{"formula": "TlAsTe₂ (112̄0)", "sg": "R3m", "case": "8.3 Å film", "xc": "HSE03", "remark": "doubtful: it includes the strain energy of another functional's geometry", "surface energy σ [J m-2]": 0.10}
{"formula": "HfTi₂O (100)", "sg": "Cmmm", "case": "9.2 Å film", "xc": "HSEsol+SOC", "calculated VBM–CBM gap [eV]": 0.00}
{"formula": "Ca₃Cu₂O₄Br₂", "sg": "I4/mmm", "case": "two-dimensional structure, 1 layer", "xc": "HSE12s", "E_vac − E_F [eV]": 5.84}
{"formula": "SrCaPb", "sg": "Pnma", "case": "gallium substituting for lead (GaPb), 1 in 8", "xc": "r2SCAN+rVV10", "total magnetic moment per cell [Bohr magnetons]": 0.964, "highest spin magnetic moment among all atomic sites [Bohr magnetons]": 0.269}
{"formula": "TlMnVCl₆", "sg": "P312", "xc": "SevenNet-0 (machine-learned potential)", "elastic stiffness constant C44 [GPa]": 6.59, "ν_VRH": 0.358, "longitudinal acoustic velocity (polycrystalline average) [km s⁻¹]": 3.137, "transverse elastic wave velocity in the polycrystal [km s⁻¹]": 1.477, "θ_D from elastic constants [K]": 162.5}
{"formula": "Zr7C2N5", "sg": "P-1", "case": "neutral N-on-C antisite, 28-atom cell, from the pure elements", "xc": "HSE06", "remark": "doubtful: it includes the strain energy of another functional's geometry", "ΔE_f [eV]": -1.43}
{"formula": "CdAl₄Sb₄S (112̄0)", "sg": "R3m", "case": "6.5 Å film", "xc": "HSE06", "calculated VBM–CBM gap [eV]": 0.90}
{"formula": "Co₈Ga", "sg": "I4/mmm", "xc": "HSE06", "net magnetic moment μ [μ_B/atom]": 1.55}
{"formula": "ScZrBi (100)", "sg": "P4/nmm", "case": "10.6 Å film", "xc": "SCAN+rVV10", "E_vac − E_F [eV]": 3.82}
{"formula": "AgIn₂AsS₂", "sg": "I4̄m2", "case": "tellurium substituting for arsenic (TeAs), 1 in 5", "xc": "r2SCAN-L", "remark": "doubtful: it includes the strain energy of another functional's geometry", "substitution energy E_sub [eV]": 0.54}
{"formula": "Y₂O₂BrI", "sg": "P4mm", "case": "selenium substituting for bromine (SeBr), 1 in 4", "xc": "PBEsol", "remark": "doubtful: differences from other cells or methods may come from unequal k-meshes, smearings or other settings", "highest spin magnetic moment among all atomic sites [Bohr magnetons]": 0.804}
{"formula": "orthorhombic calcium metagermanate perovskite", "case": "zinc substituting for germanium (ZnGe), 1 in 8", "xc": "r2SCAN", "lattice parameter a [Å]": 5.320, "b [Å]": 7.483, "c [Å]": 5.294, "mean distance between the dopant and its 6 nearest neighbours [Å]": 2.012, "relative variation of the volume per atom [%]": 1.741}